{"formula": "orthorhombic Ge4Pd3RhY2", "sg": "C222", "case": "substitutional Ni impurity at the Pd site (4-fold site), substituted fraction x = 1/9", "xc": "PBEsol", "remark": "doubtful: it relaxed to a cell whose proportions differ from the given one's by over 8%", "average DOS within approximately ±0.4 eV of the Fermi level [states/eV per atom]": 0.506}
{"formula": "tetragonal Ga11Ti5", "sg": "P4mm", "case": "substitutional Cd impurity at the Ga site (site 7 of 7), Cd doping level: 9.09%", "xc": "rMS-RPBEl", "average DOS within approximately ±0.4 eV of the Fermi level [states/eV per atom]": 0.411}
{"formula": "tetragonal In5IrZr", "sg": "P4/mmm", "case": "neutral Zr self-interstitial, 28 atoms/cell", "xc": "vdW-DF-C09", "average DOS within approximately ±0.4 eV of the Fermi level [states/eV per atom]": 0.469}
{"formula": "orthorhombic Cu3Pd13", "sg": "Amm2", "case": "neutral vacant Cu site (next to 1 Cu and 11 Pd), 32 atoms/cell", "xc": "HSE06", "average DOS within approximately ±0.4 eV of the Fermi level [states/eV per atom]": 0.941}
{"formula": "hexagonal GaPt2Ti", "sg": "P6_3/mmc", "case": "(10-10) face, 10.9 Å thick film", "xc": "PBEsol", "WF [eV]": 4.35}
{"formula": "tetragonal Ge2SiSr5", "sg": "I4/mcm", "case": "neutral vacant Ge site, 32-atom cell, μ_i = μ_i(pure element)", "xc": "PET-OMat-S (machine-learned potential)", "E_f [eV]": 1.78}
{"formula": "hexagonal Co3Ni2Pd", "sg": "P-6m2", "xc": "EAM (force field)", "remark": "without LO-TO splitting", "highest optical phonon frequency at Γ [cm-1]": 305}
{"formula": "tetragonal AsLaORu", "sg": "P4/nmm", "xc": "MACE-MPA-0 (machine-learned potential)", "heat of formation [eV/atom]": -1.96}
{"formula": "triclinic Ca3RhZn3", "sg": "P-1", "case": "substitutional La impurity at the Ca site (8-fold site), substituted fraction x = 1/12", "xc": "HSE06", "average DOS within approximately ±0.4 eV of the Fermi level [states/eV per atom]": 0.495}
{"formula": "orthorhombic O6Pt2RhZn", "sg": "Cmmm", "case": "substitutional N impurity at the O site (4-fold site), substituted fraction x = 1/18", "xc": "r2SCAN", "a [Å]": 7.115, "b [Å]": 10.05, "c [Å]": 3.116, "average distance from the impurity site to the 4 nearest atoms [Å]": 2.114, "ΔV/V (per-atom volumes) [%]": 0.323}
{"formula": "trigonal Au5InSn6", "sg": "P-3m1", "case": "substitutional Zn impurity at the Sn site (site 3 of 3), substituted fraction x = 1/18", "xc": "PBEsol", "average DOS within approximately ±0.4 eV of the Fermi level [states/eV per atom]": 0.397}
{"formula": "MnCdAl4O8", "sg": "F-43m", "xc": "PBEsol+DMFT", "largest long-lived d-shell local moment in the paramagnetic state [Bohr magnetons]": 4.838, "max. d-shell μ_inst [Bohr magnetons]": 4.854}
{"formula": "hexagonal CSbTi2", "sg": "P6_3/mmc", "xc": "r2SCAN+SOC", "calculated bandgap [eV]": 0.00}
{"formula": "rhombohedral Lu2Te3", "sg": "R-3", "case": "(11-20) face, 11.0 Å thick film", "xc": "HSE06", "ionization energy [eV]": 6.08}
{"formula": "hexagonal BiIn", "sg": "P-6m2", "case": "(11-20) face, 5.1 Å thick film", "xc": "r2SCAN", "average nearest-neighbor distance ⟨d_NN⟩ [Å]": 3.259, "film thickness (nucleus to nucleus) [Å]": 3.753, "closest atom–atom distance [Å]": 3.009}
{"formula": "orthorhombic AlPtSc", "sg": "Pnma", "case": "neutral Sc-on-Pt antisite defect, 24 atoms/cell", "xc": "r2SCAN", "average DOS within approximately ±0.4 eV of the Fermi level [states/eV per atom]": 0.551}
{"formula": "Ge2Si9C", "sg": "Cm", "case": "neutral Si vacancy (site 5 of 5), 36-atom cell", "xc": "mTASK", "calculated HOMO-LUMO energy gap ΔE_HL [eV]": 0.000}
{"formula": "orthorhombic ordered Ba0.5Ca0.5O", "sg": "Pnma", "case": "(010) face, 5.5 Å thick film", "xc": "PBEsol", "ionization energy [eV]": 2.60}
{"formula": "rhombohedral Co3Cu3S8", "sg": "R-3m", "case": "neutral Cu-on-Co antisite defect, 28 atoms/cell", "xc": "r2SCAN", "average DOS within approximately ±0.4 eV of the Fermi level [states/eV per atom]": 0.559}
{"formula": "In3Ga3S2Te4", "sg": "Cm", "case": "sheet, 2 layers", "xc": "HSE06+D3", "cleavage energy [J m⁻²]": 0.18}
{"formula": "CsK3Hf4Te8", "sg": "R3m", "xc": "PBEsol", "heat of formation [eV/atom]": -0.87}
{"formula": "orthorhombic IrPTe", "sg": "Pmn2_1", "xc": "HSE06", "calculated E_g^dir [eV]": 1.869}
{"formula": "monoclinic AuSbSrTe3", "sg": "P2_1/m", "case": "(010) face, 11.0 Å thick film", "xc": "r2SCAN", "calculated E_g^dir [eV]": 0.901}
{"formula": "tetragonal ordered Hf0.5Zr0.5PdCuAl", "sg": "P-4m2", "case": "neutral vacant Hf site, 32 atoms/cell", "xc": "r2SCAN+SOC", "average DOS within approximately ±0.4 eV of the Fermi level [states/eV per atom]": 0.456}